According to PBEsol at r2SCAN's lattice, Sn on a lattice site complexed with a H interstitial in diamond cubic Si (charge -1, C3v symmetry, local vibrational mode: the highest of 2, mainly a stretch of Si-H) (remark: rough, as the stretch pulls hard on its neighbours) has a harmonic vibrational frequency (64-site supercell, single k-point) of 1255 cm^-1. According to r²SCAN, a C-on-Si substitution complexed with a H interstitial in beta-Si<sub>3</sub>N<sub>4</sub> (charge +1, C1 symmetry, local vibrational mode: the 5th highest of 5, mostly of atoms other than the defect's H and C, in a phonon gap) (remark: its lab check passed, but had no case like this) has a vibrational frequency in the harmonic approximation of 786 cm^-1 and a harmonic frequency with the defect's H replaced by D of 771 cm^-1. According to PBEsol, the band of the twist of SiH2 bonded to two O (one mode per cell) at the reacting site after the step O-SiH2I* + H2O → O-SiH2(OH)* + HI (earlier: SiH2I2 binds at O-H and loses I as HI) on hydroxylated (101) face of α-cristobalite SiO<sub>2</sub> with 4.9 OH nm⁻² present as single silanols (in-plane cell area of 1.6 nm²) (remark: such values missed their lab check in r2SCAN+rVV10; the product may have lower forms) has a vibrational frequency in the harmonic approximation of 744 cm^-1. According to r²SCAN, a B-on-Hf substitution in monoclinic HfO<sub>2</sub> (charge -1, C1 symmetry, local vibrational mode: the 2nd highest of 3) (remark: its lab check passed, but had no case like this) has a vibrational frequency in the harmonic approximation of 1139 cm^-1 and a harmonic vibrational frequency with the defect's ¹¹B replaced by ¹⁰B of 1177 cm^-1.